MS-PBEl gives Be2CdS2Se in Cmc21 an effective mass of electrons of 0.53 m_0.

LDA gives Sr2LaNbO6 in R-3 an effective mass of electrons of 0.80 m_0.

r2SCAN+D3(BJ)-ATM predicts that KLaO2 in P63/mmc has an effective mass of electrons of 0.98 m_0.

GGA-PBEsol gives Zn4SnSiO8 in F-43m an effective mass of electrons of 0.24 m_0.

HISS predicts that In4GaAs2Sb3 in R3m (remark: doubtful: the gap is so narrow that the bands may be inverted) has an effective mass of electrons of 0.03 m_0.

r2SCAN+D3(BJ) predicts that NaLiZn2I6 in Cm has an effective mass of electrons of 0.36 m_0.

PBEsol+D3 gives CuAgS2C2O6F6 in R3 an effective mass of electrons of 1.10 m_0.

mTASK predicts that ZnMg$_4$O$_5$ in #87 has an effective mass of electrons of 0.39 m_0.

r²SCAN predicts that BiIn$_2$LiI$_6$ in #146 (remark: doubtful) has an effective mass of electrons of 0.82 m_0.

GGA-PBEsol predicts that Cu$_2$ScLaO$_2$Te$_2$ in #99 has an effective mass of electrons of 0.88 m_0.

SCAN predicts that InPtNb in #216 has an effective mass of electrons of 0.20 m_0.

r²SCAN gives LiAlS2 in P63/mmc an effective mass of electrons of 0.51 m_0.

GGA-PBEsol gives TlNaCdO2 in C2/m an effective mass of electrons of 0.29 m_0.

SG4 predicts that Ga$_3$Pb$_3$Ge$_2$SbO$_{14}$ in #150 has an effective mass of electrons of 0.51 m_0.

GGA-PBEsol gives SnCuScS$_3$ in #11 an effective mass of electrons of 0.56 m_0.

LDA predicts that RhYH$_6$ in #166 has an effective mass of electrons of 0.49 m_0.

SG4 predicts that AlLiI$_4$ in #82 (remark: doubtful: it relaxed to a cell whose proportions differ from the given one's by over 8%) has an effective mass of electrons of 0.92 m_0.

r²SCAN predicts that CuAu$_2$FrS$_2$ in #12 has an effective mass of electrons of 0.35 m_0.

HSE predicts that BaSe$_3$ in #7 (remark: doubtful: it relaxed to a cell whose proportions differ from the given one's by over 8%) has an effective mass of electrons of 0.60 m_0.

vdW-DF2 gives half-Heusler PdZrGe an effective mass of electrons of 0.75 m_0.

HLE17 gives PbSrTeO$_6$ in #149 an effective mass of electrons of 0.57 m_0.

GGA-PBEsol predicts that ScGa2AlN4 in P-42m has an effective mass of electrons of 0.27 m_0.

HLE17 gives PbGe3O8 in Cmmm an effective mass of electrons of 0.16 m_0.

r²SCAN predicts that Na3VO4 in P-43m (remark: doubtful) has an effective mass of electrons of 2.98 m_0.